First-principles data

Crystal, Symmetry, Method, Cell volume per atom [Å3/atom]
InAuCuSb, P3m1, PBEsol, 20.3